First-principles data

LAK on r2SCAN geometries predicts that a Ga atom (bonded to 5 O; 2.46 Å from the defect) at interstitial H (charge -1; as a hydroxyl; nearest metals Zn at 2.4 Å, Ga at 2.5 Å, Ga at 2.7 Å, Zn at 2.9 Å and Zn at 2.9 Å) in InGaZnO4 with an amorphous structure (remark: such values missed their lab check; a learned potential made the glass; it may ionize in a larger cell; metals trap two of the electrons, and in HSE06 such forms are almost never as stable as charge +1) has a ⁷¹Ga quadrupolar coupling constant C_Q of -15.4 MHz.